| Formula | Symmetry | Method | Result |
|---|---|---|---|
| RuO2 | Pbcn | HSE06 | calculated smallest valence-to-conduction band separation at the same k-point 0.90 eV |
| Bi3Mn2O7 | P21 | HSE06 | calculated smallest valence-to-conduction band separation at the same k-point 2.72 eV; calculated band gap including spin-orbit coupling 2.33 eV |
| CsCrTe2 | R3m | HSE06 | calculated smallest valence-to-conduction band separation at the same k-point 1.69 eV; calculated band gap including spin-orbit coupling 0.77 eV |
| RbHfSe2F | P2_1/m | HSE06 | calculated smallest valence-to-conduction band separation at the same k-point 2.15 eV; calculated band gap including spin-orbit coupling 2.06 eV; calculated minimum vertical band gap in the presence of SOC 2.06 eV |
| NaLiGa2Cl8 | I-4m2 | HSE06 | calculated smallest valence-to-conduction band separation at the same k-point 5.71 eV; calculated band gap including spin-orbit coupling 5.67 eV |
| NaTl2SbCl6 | P2_1/c | HSE06 | calculated smallest valence-to-conduction band separation at the same k-point 4.08 eV; calculated band gap including spin-orbit coupling 3.77 eV; calculated minimum vertical band gap in the presence of SOC 3.90 eV |
| C6H12ClNO3 | P2_1 | HSE06 | calculated smallest valence-to-conduction band separation at the same k-point 6.28 eV; calculated band gap including spin-orbit coupling 6.20 eV |
| LiBaLaBr6 | P-31c | HSE06 | calculated smallest valence-to-conduction band separation at the same k-point 5.62 eV; calculated band gap including spin-orbit coupling 5.44 eV; calculated minimum vertical band gap in the presence of SOC 5.53 eV |
| C5H9N2O8Yb | C222_1 | HSE06 | calculated smallest valence-to-conduction band separation at the same k-point 4.82 eV |
| Cs2CuHgBr6 | I4/mmm | r²SCAN+rVV10 | calculated smallest valence-to-conduction band separation at the same k-point 0.66 eV; calculated band gap including spin-orbit coupling 0.58 eV |
| BaCuCrS3 | Cmcm | HSE06 | calculated smallest valence-to-conduction band separation at the same k-point 1.14 eV |
| Cu2CdSiTe2S2 | C2 | HSE06 | calculated smallest valence-to-conduction band separation at the same k-point 1.62 eV; calculated band gap including spin-orbit coupling 1.55 eV; calculated minimum vertical band gap in the presence of SOC 1.55 eV |
| quadruple perovskite LaMn3Cr4O12 | - | HSE06 | calculated smallest valence-to-conduction band separation at the same k-point 3.31 eV |
| Ca3GaAs3 | Pnma | r²SCAN | calculated smallest valence-to-conduction band separation at the same k-point 0.74 eV |
| BiAlTe3 | P2_1/m | r²SCAN+rVV10 | calculated smallest valence-to-conduction band separation at the same k-point 0.42 eV; calculated band gap including spin-orbit coupling 0.09 eV |
| Li2PaMoO6 | P-1 | HSE06 | calculated smallest valence-to-conduction band separation at the same k-point 1.64 eV |